Simulation summary

loss of one CH₃CH(CH₂)CH₃ ligand from Al(CH₃CH(CH₂)CH₃)3Cl* to form Al(CH₃CH(CH₂)CH₃)2Cl* + CH₃CH(CH₂)CH₃* on the Al-terminated Al₃Ti(110) facet; rev-vdW-DF2 (remark: this method puts whole depositions too far uphill); reaction energy for separately adsorbed reactants and products: -0.37 eV